Computed values

When a neutral Zn vacancy (site 2 of 8) in Zn2SeTe (space group R3m) (48-atom cell) is calculated with r²SCAN, the mean radial displacement of the defect's first coordination shell (positive outward) is -0.046 Å and the maximum displacement of a host atom from its unrelaxed position is 0.239 Å.

We ran PET-OMAD-S (machine-learned potential) on Sn6Pb6S8Te3Se (space group Cm, No. 8) and found that its mean atomic volume is 26.7 Å^3/atom.

We ran HISS on ZrKSe2F (space group P2_1/m, No. 11) and found that its calculated minimum vertical band gap is 2.340 eV.

When Zn substituting for Sn in HfPd9Sn2 (space group P4/mmm) (1 in 4) is calculated with PBEsol, the ΔE_sub is 0.81 eV.

We ran PBEsol on neutral Be on the Li site (Be_Li) in BeLiAs (space group P6_3mc, No. 186) (72-atom cell, from the pure elements) and found that its formation energy E_f is 2.96 eV.

We ran r²SCAN on SnBi2FeO6(010) surface (space group P2_1/c, No. 14) (12.0 Å film) and found that its E_surf is 0.75 J/m^2.

When NiTaGe(010) surface (space group Pnma, No. 62) (5.6 Å film) is calculated with PBEsol, the N(E) within ~0.2 eV of E_F is 0.763 states/eV per atom.

We ran r²SCAN on HgCu2SiSe2Te2(110) surface (space group Fmm2, No. 42) (14.8 Å film) and found that its E_surf is 0.45 J/m^2.